First-principles data

Experiment gives Rb2Be2Si2O7 (Pnn2) a density of 3.2 g/cm³ (single crystal). When Rb2Be2Si2O7 (space group No. 34) is calculated with r2SCAN meta-GGA, the volumetric mass density is 3.11 g/cm3, the E_compound − E_competing phases is -1 meV per atom and the atomization energy per atom is 5.76 eV atom⁻¹. When La4Ti3O12 (space group No. 148) is calculated with DFT (PBE), the volumetric mass density is 6.20 g/cm3, the E_compound − E_competing phases is 37 meV per atom and the atomization energy per atom is 7.02 eV atom⁻¹. We ran r2SCAN meta-GGA on La3Os2O10 (space group C2/m) and found that its volumetric mass density is 8.04 g/cm3, its E_compound − E_competing phases is -32 meV per atom and its atomization energy per atom is 6.30 eV atom⁻¹. When Y3Au4Ge4 (space group Immm) is calculated with r2SCAN meta-GGA, the volumetric mass density is 9.81 g/cm3, the E_compound − E_competing phases is 48 meV per atom, the atomization energy per atom is 4.50 eV atom⁻¹ and the DOS at the Fermi level is 0.32 per eV per atom. We ran r²SCAN+U on nickel tungsten oxide (space group No. 14) and found that its volumetric mass density is 7.77 g/cm3. When Mn3Hf2N4 (space group No. 8) is calculated with r2SCAN meta-GGA, the volumetric mass density is 8.70 g/cm3, the E_compound − E_competing phases is 52 meV per atom, the atomization energy per atom is 5.76 eV atom⁻¹ and the DOS at the Fermi level is 0.16 per eV per atom. When ThHfO4 (space group C2/c) is calculated with r2SCAN meta-GGA, the volumetric mass density is 9.69 g/cm3, the E_compound − E_competing phases is 55 meV per atom and the atomization energy per atom is 7.89 eV atom⁻¹. We ran r²SCAN+U on NaFe2F6 (space group P2) and found that its volumetric mass density is 3.71 g/cm3.